Q: What does r2SCAN on HSE06 geometries give for Hf-site Co (CoHf) in hafnon (hafnium silicate) (charge -2, spin 3/2, about Cs symmetry, nucleus: O with 1 Si at 1.60 Å and 1 Hf at 2.03 Å, 2.33 Å from the atom with the most spin, mean of 2 alike)?
A: The C_Q(¹⁷O) is -3.11 MHz and the ∫(ρ↑ − ρ↓) dV over the atom's Voronoi cell is 0.028 electrons.

Task: estimate the r2SCAN on HSE06 geometries result for a defect pair of Ge-site Ga and Ge-site Ga (GaGe–GaGe) in tetragonal germania (charge 0, spin 1, about Cs symmetry, nucleus: O with 2 Ge at 1.86 to 1.87 Å and 1 Ga at 1.94 Å, 2.71 Å from the atom with the most spin, mean of 2 alike).
Answer: C_Q(¹⁷O) 6.82 MHz and ∫(ρ↑ − ρ↓) dV over the atom's Voronoi cell 0.040 electrons

Task: estimate the r2SCAN on HSE06 geometries result for a defect pair of O-site S and Si-site Hf (SO–HfSi) in α-quartz silica (P3221) (charge +3, spin 1/2, about C1 symmetry, nucleus: O with 2 Si at 1.59 to 1.64 Å, 3.89 Å from the atom with the most spin).
Answer: C_Q(¹⁷O) -5.45 MHz and ∫(ρ↑ − ρ↓) dV over the atom's Voronoi cell 0.004 electrons

Task: estimate the r2SCAN on HSE06 geometries result for a defect pair of In-site Mg and In-site Hf (MgIn–HfIn) in bixbyite indium(III) oxide (Ia-3) (charge +1, spin 1/2, on the In site with 6 O at a mean 2.18 Å and the In site with 6 O at a mean 2.19 Å, about C1 symmetry, nucleus: O with 1 Mg at 2.18 Å and 2 In at 2.19 to 2.29 Å, with the most spin).
Answer: C_Q(¹⁷O) -11.3 MHz and ∫(ρ↑ − ρ↓) dV over the atom's Voronoi cell 0.661 electrons